compound & space group & case & method & remark & result \\
\hline
a-GaZnO (Ga:Zn = 1:1) & - & O atom (bonded to 2 Ga and 1 Zn at 1.85 to 1.98 Å), no defects, quench #8 & LAK on r2SCAN geometries & such values missed their lab check; a learned potential made the glass & C_Q(¹⁷O) 3.53 MHz \\
amorphous In-Ga-Zn oxide (In:Ga:Zn = 1:3:2) & - & In atom (with a share of the trapped electrons; neighbours O at 2.28, 2.30, 2.31 and 2.40 Å; nearest metal Ga at 2.81 Å; 3.18 Å from the defect) at interstitial H (charge -1; as a hydroxyl; nearest metals Zn at 2.7 Å, Ga at 2.7 Å, Ga at 2.9 Å, In at 2.9 Å and Ga at 3.2 Å) & LAK ΔSCF on r2SCAN geometries & not checked against measurements; a learned potential made the glass; metals trap two of the electrons, and in HSE06 such forms are almost never as stable as charge +1; without the cell's charged background, about 0.2 eV higher per unit of positive charge & In 3d XPS binding energy shift vs. the mean over In atoms in the defect-free film -0.33 eV \\
protolytic elimination of HCl from YCl3 + CH3OH to form Y(CH3O)Cl2 in the gas phase & - & - & r2SCAN-D4//ωB97X-D3(BJ) & the same calculation in ωB97M-V missed its lab check on transition metals' reaction enthalpies & 298 K reaction enthalpy 29.6 kJ/mol \\
gas-phase silylation Ni(CH2CHCH2)Cp + Si2Cl6 → Ni(SiCl3)Cp + SiCl3CH2CHCH2 & - & - & r2SCAN-D4//ωB97X-D3(BJ) & not checked against measurements; a far lower saddle may exist & singlet TS enthalpy at 298 K with respect to the isolated reactants (step 1 of 2) 115.9 kJ/mol \\
freestanding (100)-oriented HfO2 thin film 6 cation layers thick, cut from the ferroelectric orthorhombic Pca2_1 phase & - & polar axis c, bare 1×2 supercell (51 Å²), 1 Ba_Hf and 1 V_O in the middle layers & r2SCAN on r2SCAN+rVV10 geometries & not checked against measurements & doping energy per Ba atom, rock-salt BaO source and m-HfO2 sink 1.761 eV per Ba; absolute value of the change in the vacuum potential jump on dopant incorporation 0.94 eV \\
short-circuited RuAl(110)/Hf0.5Zr0.5O2(001)/RuAl(110) capacitor with a ferroelectric Pca2_1 film & - & 8 cation planes thick, ordered alloy, CsCl-type RuAl strained to fit the film, abrupt single-domain model, polarization counted from cubic fluorite, with 1/2 O added for each outermost cation at its top interface, polarized toward the top interface, at the interface that the polarization points toward & r2SCAN+rVV10 & not checked against measurements; the film reconstructed here & interfacial Zr–Ru contact density (Zr in the film, Ru in the electrode) 7.6 per nm²; smallest interatomic separation between film-side Zr and electrode-side Ru 2.74 Å; ⟨d⟩ of Zr(film)–Ru(electrode) contacts 3.11 Å; interfacial Hf–Ru contact density (Hf in the film, Ru in the electrode) 6.3 per nm²; smallest interatomic separation between film-side Hf and electrode-side Ru 2.90 Å; ⟨d⟩ of Hf(film)–Ru(electrode) contacts 3.21 Å \\
4H-SiC & P63mc & B on C's site next to Be on Si's site, 4H polytype, charge 0, spin 1/2, on the hexagonal site of Si and the quasi-cubic site of C, about Cs symmetry, nucleus: C with 1 Be at 1.82 Å and 3 Si at 1.86 to 1.88 Å, 3.19 Å from the atom with the most spin, mean of 2 alike & HSE06 & this charge is never the stable one; probably depends on the cell's size & smallest-magnitude principal value of the ¹³C hyperfine tensor 1.73 MHz; ¹³C hyperfine principal value A_2 (intermediate in magnitude) 2.03 MHz; largest-magnitude principal value of the ¹³C hyperfine tensor 27.5 MHz; core-polarization contribution to the ¹³C isotropic hyperfine coupling constant -9.88 MHz \\
H2 adsorbed on H-precovered (7.8 nm⁻²) Si-terminated NiSi2(111) & - & periodic surface cell of 1.15 square nanometres & rev-vdW-DF2 & - & d_H–H of the adsorbed species 0.75 Å \\